{"formula": "VTaGe4", "sg": "C2/m", "case": "at 20 GPa", "xc": "HSE12s", "lowest optical phonon at the zone centre (negative if imaginary) [cm⁻¹]": 161.4}
{"formula": "GeN₃Cl", "sg": "#11", "case": "lattice parameters set to PbN₃Cl values", "xc": "r2SCAN", "lowest optical phonon at the zone centre (negative if imaginary) [cm⁻¹]": -156.9, "mean electronic relative permittivity": 4.292, "long-wavelength refractive index (mean over directions)": 2.072}